At the HSE06 level, Be substituting for Cu (site 2 of 2) in enargite-type Cu₃SbS₄ (1/12 substitution) (remark: doubtful: the run may have ended in a false, metastable or unconverged electronic or spin state) shows a density of states within about 0.4 eV of the Fermi level of 0.276 states/eV per atom.
At the PBEsol level, orthorhombic Co₅GaC₂ (Immm, No. 71) (remark: not the ground state) shows a density of states within about 0.4 eV of the Fermi level of 0.875 states/eV per atom, a spin polarisation near the Fermi level of -11.07 %, a shear modulus (Hill average) of 105.2 GPa, a Young's modulus (Hill average) of 277.7 GPa, a largest spin moment on one atom of 0.702 μB and a Poisson's ratio (Hill average) of 0.320.
According to PBEsol, Se substituting for S (site 2 of 2) in triclinic Y₆As₂PS₃ (P1̄, No. 2) (1/9 substitution) has a density of states within about 0.4 eV of the Fermi level of 0.303 states/eV per atom.
At the r2SCAN+SOC level, orthorhombic TiSnS₃Se (Imm2, No. 44) shows a density of states within about 0.4 eV of the Fermi level of 0.146 states/eV per atom.
According to PBEsol, tetragonal TaW₄Si₁₀ (I4/mmm, No. 139) has a density of states within about 0.4 eV of the Fermi level of 0.177 states/eV per atom.
At the PBEsol level, Hf substituting for Ti (site 1 of 2) in orthorhombic ZrTi₃N₄ (Pmmm, No. 47) (1/12 substitution) shows a density of states within about 0.4 eV of the Fermi level of 0.389 states/eV per atom.
According to EV93, Ag substituting for Mg in tetragonal MgZr₃Ti₂ (P4/mmm, No. 123) (1/4 substitution) has a density of states within about 0.4 eV of the Fermi level of 1.160 states/eV per atom.
At the HSE06 level, monoclinic Au₄Ag₂CdSn₂ (Cm, No. 8) shows a density of states within about 0.4 eV of the Fermi level of 0.265 states/eV per atom.
According to HSE06, a neutral Mo monovacancy (next to 1 Mo and 7 Ta) in orthorhombic Ta₁₃Mo₃ (Amm2, No. 38) (32-atom host supercell) has a density of states within about 0.4 eV of the Fermi level of 0.922 states/eV per atom.
According to r2SCAN, Ti3ZnN (P63/mmc) has a density of states within about 0.4 eV of the Fermi level of 0.448 states/eV per atom.
According to HSE06, a neutral Al-on-Ta antisite (site 2 of 2) in Ta2MoAlN2 (P21/m) (24-atom cell) has a density of states within about 0.4 eV of the Fermi level of 0.159 states/eV per atom.
At the vdW-DF level, Ni2AlB2 (P2/m) shows a density of states within about 0.4 eV of the Fermi level of 0.266 states/eV per atom.